DFT results

PET-OMat-S (machine-learned potential) predicts that CuYOTe (space group #129) has a volume of 18.9 Å³ per atom.

DFT-LDA gives Al<sub>4</sub>GaIr<sub>5</sub> (space group #123) a density of states within about 0.2 eV of the Fermi level of 0.361 states/eV per atom.

PBEsol+DMFT gives CoRu<sub>2</sub> (space group #194) a largest lasting moment of a d shell in the paramagnet of 0.465 μB, a largest instantaneous moment of a d shell of 1.585 μB and a mass enhancement of the quasiparticles of 1.476.

HSE06+BSE predicts that Zn<sub>2</sub>SiO<sub>4</sub> (zinc silicate) (space group #121) (at 12 GPa) has a refractive index at 589 nm with excitons of 1.812. In the lab, Zn2SiO4 (R-3) at ambient pressure shows a refractive index of 1.72.

AM05 predicts that B2NP (space group Pmn21) (-2.25% uniaxial strain along [010], other dimensions held) has a theoretical band gap of 0.42 eV.

PET-OMAD-S (machine-learned potential) gives InScMg<sub>2</sub> (space group #123) a formation energy of -0.28 eV per atom.

r2SCAN meta-GGA gives InAl2NAs2 (space group P3m1) (-1.5% biaxial strain in the (0001) plane, other dimensions held) a mean distance to the nearest neighbour of 2.191 Å, a shortest distance from In to its first shell of neighbours of 2.283 Å and a longest distance from In to its first shell of neighbours of 2.283 Å.

WC gives Er3InO (space group Pm-3m) (on the lattice of Sc3InO) (remark: doubtful: differences from other cells or methods may come from unequal k-meshes, smearings or other settings) a density of states within about 0.2 eV of the Fermi level of 8.275 states/eV per atom and a spin polarisation near the Fermi level of -96.75 %.